First-principles data

- bare rutile SnO2(110), ligand transfer O* + COCl2 → O-COCl* + Cl*, which hands Cl to a top Sn atom (originally bonded to 5 O), 1.29 nm² cell: r2SCAN+rVV10 (remark: sensitive to the slab's thickness) length of the new Cl-Sn bond in the product 2.35 Å, length of the new C-O bond in the product 1.30 Å